Calculated properties

HSE06 hybrid DFT run on H occupying a lattice O site in a metal/oxide/metal stack of monoclinic HfO2(010) with W(110) contacts and a surplus of 5.6 O atoms per nm², 1.8 Å from the electrode's outer plane at interface 1, at a site bonded to 2 Hf + 2 W, 9.4×10¹³ per cm² (remark: one site in one model; includes a wider rearrangement of the stack; not checked against measurements) finished: defect formation energy at the electrode Fermi level, referenced to H2 and O2 molecules = 4.08 eV
HSE06 hybrid DFT run on O-deficient site (V_O) with added H close to the a-HfO2/a-SiO2 interface, 1.2 Å into the amorphous HfO2 from interface 1 (remark: one site in one model; includes a wider rearrangement of the stack; its rebonding leaves an atom further out short of a bond; its depth differs with its charge; not checked against measurements) finished: Eb (positive if bound) vs. interstitial H 3.8 Å into amorphous HfO2, EF at the conduction band minimum of amorphous HfO2 = 0.28 eV
r2SCAN+rVV10 run on polar orthorhombic (Pca21) ZrO2 with Sn on 12.5% of the cation sites, stress-free, one quasi-random Zr28Sn4O64 cell, uniform polarization reversal with the polar and spacer layers swapping roles finished: mean anion displacement relative to the cations = 0.524 Å, effective charge of an anion over its travel = -1.94 e
r2SCAN+rVV10 run on wurtzite Al0.75Sc0.25N co-doped with Ca (2.08% of cation sites) and Hf (2.08% of cation sites), stress-free, one quasi-random Al34Sc12HfCaN48 cell, single domain (remark: this method missed its lab check) finished: piezoelectric strain coefficient d33 = 15.4 pm/V, piezoelectric strain coefficient d31 = -5.8 pm/V, piezoelectric strain coefficient d15 = -2.9 pm/V, film piezoelectric modulus d33,f under substrate clamping, along c = 9.21 pm/V
harmonic transition-state theory on optB88-vdW//rev-vdW-DF2 run on the reaction MoCpN* → MoN* + (Cp)* on Mo(111) (remark: the same calculation in rev-vdW-DF2 missed its lab check on barriers; DFT didn't follow the whole path) finished: log10 of the rate constant of the forward reaction in s⁻¹ at 200 °C = 3.3, log10 of the rate constant of the forward reaction in s⁻¹ at 300 °C = 5.0, log10 of the rate constant of the forward reaction in s⁻¹ at 400 °C = 6.2, log10 of the reverse rate constant in s⁻¹ at 300 °C, per site at unit coverages = 8.3
DFT (PBEsol) run on wurtzite ZnO with Be on 8.33% of the cation sites, (0001) film at -3% biaxial strain, one quasi-random Zn44Be4O48 cell, single domain (remark: the same calculation in r2SCAN+rVV10 missed its lab check) finished: out-of-plane d33,f of a substrate-clamped film = 3.09 pm/V
a mean-field microkinetic model on optB88-vdW//rev-vdW-DF2 (worse than guessing on published processes) run on thermal ALD of Al3Ti on Al-terminated Al3Ti(110) from TiCpCl3, then AlH3(N(CH3)3), doses: 10 Pa for 2 s then 100 Pa for 10 s, with 5 s purges (remark: this model missed its lab check; the model has no sink for the precursor's carbon, so any that stays limits growth; the cycles deposit an excess of the co-reactant's metal; the co-reactant alone keeps depositing its own metal) finished: net per-cycle Al growth at 200 °C = 6.4e+06 atoms/nm², net per-cycle Ti growth at 200 °C = 0.00 atoms/nm², net per-cycle Al growth at 300 °C = 1.1e+07 atoms/nm², net per-cycle Ti growth at 300 °C = 0.00 atoms/nm²
r2SCAN+rVV10 run on F-doped silicon oxide (SiOF) with 7 at.% F (amorphous Si36F8O68 model), reaction Si-F + H2O → Si-OH + HF of one molecule with one Si-F bond, lowest found in a search over such bonds (remark: barely checked against measurements; the glass is a bond-switching model; probably about 0.2 eV too low, to judge by coupled cluster on molecules) finished: TS energy (relative to the isolated molecule and bare glass) = 0.62 eV
ωB97M-V without VV10//ωB97X-D3(BJ) run on gaseous ZnEt(OSiMe3), name: ethyl(trimethylsiloxo)zinc (remark: not checked against measurements) finished: α_iso (static, electronic) = 17.1 Å^3
PBEsol (partly with r2SCAN force constants) + T-matrix and Boltzmann transport run on bixbyite In2O3 (Ia-3), vacancy on O's site, charge +2, no free-carrier scattering, 1e20 defects/cm³ (remark: the same calculation in r2SCAN missed its lab check on dopants that give free carriers; the defect's scattering is probably a little low; the change in the bonds probably reaches beyond the atoms calculated; a lower structure may have been missed; this charge state may not be the stable one) finished: phonon thermal conductivity degradation (T = 300 K) = 13 %, thermal resistivity increment ΔW (300 K) = 12 m K/kW
RPBE ΔSCF on r2SCAN+rVV10 geometries run on (111) surface of iridium with 25% of its fcc hollows occupied by oxygen in a 2×2 superstructure, O atom (bonded to C, and to Ir of the surface) of intact adsorbed HCOOH, coverage 0.98 per nm² (remark: not checked against measurements) finished: O 1s BE shift (after adding the work function of the surface without adsorbates, reference: O attached to C in HCOOH vapor) = -1.24 eV
r2SCAN-D4//ωB97X-D3(BJ) run on gaseous ReCl4⁺, triplet, cation of: rhenium tetrachloride (remark: the singlet is spin-contaminated, so the true gap is probably about twice this) finished: singlet–triplet electronic energy gap (ES − ET) = 0.31 eV
r2SCAN+rVV10 run on polar orthorhombic (Pca21) ZrO2 with Te on 12.5% of the cation sites, stress-free, one quasi-random Zr28Te4O64 cell, uniform polarization reversal with the polar and spacer layers swapping roles finished: transition-state cell volume normalized per cation site = 35.06 Å^3, calculated band gap Eg (at the transition state) = 3.22 eV
PBE0-D3(BJ) on r2SCAN+rVV10 geometries run on a-SiOCN (11 at.% H, Si40O40N18C10H14 supercell), reaction Si-O + H2O → Si-OH + H-O of one molecule with one Si-O bond, lowest found in a search over such bonds (remark: barely checked against measurements; the glass is a bond-switching model; probably about 0.2 eV too low, to judge by coupled cluster on molecules) finished: TS energy (relative to the isolated molecule and bare glass) = 0.32 eV
optB88-vdW//r2SCAN+rVV10 run on α-cristobalite SiO2(101) with 4.9 OCH3 per nm², reaction OMe* + aniline → NHPh* + MeOH, 1.63 nm² cell (remark: r2SCAN+rVV10 missed its lab check on barriers) finished: activation barrier relative to the adsorbed state = 1.98 eV, transition-state energy relative to the separated reactants = 1.24 eV
PBE0-D3(BJ)//ωB97X-D3(BJ) run on the gas-phase dissociative electron attachment e⁻ + La(CF3)2 → La(CF3) + CF3⁻ (remark: not checked against measurements; the neutral has a lower form) finished: thermochemical reaction threshold ΔE(0 K) = 1.64 eV
harmonic transition-state theory on rev-vdW-DF2 run on SiF3_ads → SiF2_ads + F_ads step on the Ru/Si-terminated surface of CsCl-type RuSi(110) (remark: this method missed its lab check on barriers) finished: log10 of the rate constant of the forward reaction in s⁻¹ at 200 °C = 3.4, log10 of the rate constant of the forward reaction in s⁻¹ at 300 °C = 5.0, log10 of the rate constant of the forward reaction in s⁻¹ at 400 °C = 6.2, log10 of the reverse rate constant in s⁻¹ at 300 °C, per site at unit coverages = 10.2
scalar-relativistic ωB97M-V run on an isolated pair of neutral Cr and I atoms, lowest electronic state found, head-on collision, by centre-of-mass energy (remark: not checked against measurements) finished: r_min at 1000 eV = 0.617 Å, r_min at 3000 eV = 0.438 Å
rev-vdW-DF2 run on Al(CH3)2Cp adsorbed on Al/Sc-terminated Al3Sc(111) finished: shortest Al-Al bond length at the adsorbate/surface interface = 2.74 Å, nearest-neighbour Al_ads–Sc_surf distance = 2.97 Å, nearest-neighbour C_ads–Sc_surf distance = 2.54 Å, nearest-neighbour H_ads–Sc_surf distance = 2.28 Å, length of the longest Al-C bond within the adsorbed species = 2.27 Å, longest C–C bond in the adsorbed species = 1.45 Å
transition-state theory with Eckart tunneling on r2SCAN-D4//ωB97X-D3(BJ) run on the gas-phase protolysis ZrF4 + HCl → ZrClF3 + HF (remark: the same calculation in ωB97M-V missed its lab check on rates) finished: log10 of the high-pressure-limit rate constant (cm³ molecule⁻¹ s⁻¹) at 100 °C = -13.1, log10 of the high-pressure-limit rate constant (cm³ molecule⁻¹ s⁻¹) at 200 °C = -13.0, log10 of the high-pressure-limit rate constant (cm³ molecule⁻¹ s⁻¹) at 300 °C = -12.9, log10 of the high-pressure-limit rate constant (cm³ molecule⁻¹ s⁻¹) at 400 °C = -12.8
ωB97M-V/C-PCM//B3LYP-D4 run on rupture of the silicon–carbon bond of the low-k organosilicate model compound Si(OH)3-CH3 by H3PO4 in an aqueous medium, 3 further explicit waters, etchant at 1 mol/L, dissociative path (remark: this method missed its lab check) finished: Gibbs free energy of association of the separated reactants into the reactant complex at 25 °C = 8.6 kJ mol⁻¹, Gibbs energy of the first transition state relative to the separated reactants (Si-C breaks and 2 H transfers, 25 °C) = 172.9 kJ/mol, relative Gibbs free energy of the intermediate at 25 °C (bond broken and not replaced, separated reactants = 0) = 133.8 kJ mol⁻¹, G(TS2) − G(separated reactants) at 25 °C (TS2: Si–O formation + 4 H transfers) = 145.8 kJ mol⁻¹, ΔG(separated reactants → product complex) at 25 °C = -76.8 kJ mol⁻¹
LAK + defect scattering theory run on W (#229), substitutional beryllium atom (remark: spin-orbit coupling would change it) finished: residual resistivity per atomic percent in the dilute limit = 14.6 μΩ cm per at.%
r2SCAN+rVV10 run on clean (100) surface of TiN, bis(ethylcyclopentadienyl)ruthenium adsorbed on a full inhibitor layer of 1-hexyne (bound by BuCCH → C6H9* + ½ H2; 5.6 per nm²), 1.78 nm² cell finished: shortest H···H distance between the molecule and an inhibitor = 2.26 Å, Ru height of the precursor above the pristine layer's top heavy atom = 3.1 Å, net Bader charge on the adsorbed molecule = 0.01 e
rev-vdW-DF2 run on CH2NH2 adsorbed on the Al/Rh-terminated RhAl(110) surface (remark: this method missed its lab check) finished: reaction energy to form it from the gases CH4, NH3 and H2 = 0.63 eV